Calculated properties

MgCdSSe (space group No. 25), at 0.5 GPa by DFT-HSE06 → calculated minimum vertical band gap 2.664 eV
SrCaS2 (space group No. 123), +3% biaxial strain in the (001) plane by DFT-HSE06 → calculated minimum vertical band gap 3.459 eV
chalcopyrite zinc silicon nitride, +0.5% biaxial strain in the (001) plane by DD-r2SCANH → calculated minimum vertical band gap 5.356 eV
KLa2NbO6 (space group No. 12), -1.5% biaxial strain in the (010) plane by r2SCAN+D3(BJ) → calculated minimum vertical band gap 4.285 eV
BaSnF6 (space group Fm-3m), -1.6% biaxial strain in the (001) plane by DD-r2SCANH+SOC → calculated minimum vertical band gap 12.90 eV
cadmium indium sulfide (space group No. 111) by HSE03 → calculated minimum vertical band gap 2.238 eV [experiment: CdIn2S4 (Fd-3m): smallest direct gap 2.62 eV (300 K, absorption)]
CsNaSeF6 (space group No. 149) by r2SCAN+D3(BJ)-ATM → calculated minimum vertical band gap 4.918 eV
Ca2Mg2AsSe2Cl (space group No. 44) by r2SCAN+D3(BJ) → calculated minimum vertical band gap 2.306 eV
Ga4NP2As (space group No. 25) by DFT-r2SCAN → calculated minimum vertical band gap 0.598 eV
Ba2GaNbO6 (space group No. 139), on the lattice of Sr2GaNbO6 by rMGGAC → calculated minimum vertical band gap 4.116 eV
Li2BaSrSb2 (space group No. 115) by DFT-HSE06 → calculated minimum vertical band gap 2.129 eV, directional harmonic mean hole mass ⟨1/mh*⟩⁻¹ 1.045 mₑ
KScSeTe (space group No. 160) by DFT-HSE06 → calculated minimum vertical band gap 2.398 eV
Ba4Hf3O10 (space group No. 139), at 8 GPa by DFT-HSE06 → calculated minimum vertical band gap 5.316 eV
NaLi2F3 (space group No. 71) by DD-r2SCANH+SOC → calculated minimum vertical band gap 13.54 eV
ScY2N3 (space group Immm) by DFT-HSE06 → calculated minimum vertical band gap 1.570 eV, directional harmonic mean hole mass ⟨1/mh*⟩⁻¹ 0.360 mₑ
BaMgAsF (space group P4/nmm), on the lattice of BaMgPF by N12-SX → calculated minimum vertical band gap 1.988 eV
B3 aluminum antimonide, at 3 GPa by DFT (LDA) → calculated minimum vertical band gap 1.626 eV [experiment: AlSb (zincblende, F-43m) at ambient pressure: smallest direct gap 2.4 eV]
Tl2Au2Se3S (space group Amm2), +2.4% uniaxial strain along [010] by HISS (remark: doubtful) → calculated minimum vertical band gap 1.448 eV
In3BP4 (space group Pmm2) by BEEF-vdW → calculated minimum vertical band gap 0.625 eV
Sr2SeF2 (space group I4/mmm), on the lattice of Ba2SeF2 by DFT-r2SCAN → calculated minimum vertical band gap 2.754 eV
Mg2Pb3S3Se2 (space group No. 166) by r2SCAN+SOC → calculated minimum vertical band gap 0.861 eV
zinc pyroarsenate (space group No. 12) by DFT-HSE06 → calculated minimum vertical band gap 4.660 eV
Cs2SnHgBr6 (space group No. 148), +3.6% biaxial strain in the (0001) plane, other dimensions held by vdW-DF → calculated minimum vertical band gap 1.426 eV
SnV2O6 (space group No. 15) by HISS+SOC → calculated minimum vertical band gap 1.495 eV, directional harmonic mean hole mass ⟨1/mh*⟩⁻¹ 0.642 mₑ